Calculated properties

formula  symmetry  case  theory  remark  net magnetic moment μ [μB per atom]
MoBr3  Pm-3m  -  WC  not the ground state; doubtful: the result may owe much to the strain of another method's geometry  0.6
MnCaBaO4  I4mm  -  PBEsol+U  -  0.0
FeSrBaSbO6  F-43m  -  LAK  -  0.5
NiCr2SnO6  R3  -  AK13  -  0.4
LuCo2Ni  P4/mmm  -  DFT (r2SCAN)  doubtful: it relaxed to a cell whose proportions differ from the given one's by over 8%  0.7
AgRuF6  R-3  +1.2% uniaxial strain along [0001]  SCAN  doubtful: the run may have ended in a false, metastable or unconverged electronic or spin state  0.1
α-VSr2O4  -  -1.5% biaxial strain in the (100) plane, other dimensions held  DFT-PBEsol  -  0.1
Cr4C3O  Cmmm  -  optPBE-vdW  -  0.9
Ti2Mn2CSi2  I4/mmm  -  DFT (r2SCAN)  -  0.5
CoRh5  P2/m  spins up-up-down  DFT (r2SCAN)  -  0.3
Mn4TiSc  F-43m  spins parallel  DFT (r2SCAN)  -  0.6
DyHO2  P21/m  -  PBEsol+SOC  -  1.2
NiCo2Fe2  R3m  -1.2% biaxial strain in the (0001) plane  DFT-PBEsol  doubtful  1.7
Pd9Mn7  I4/mmm  at 12 GPa  DFT-PBEsol  not the ground state  1.9
Ir4RuFe  P2/m  -  DFT (r2SCAN)  -  0.5
C6H23N3NiO7Se  P-1  -  B3LYP  -  0.0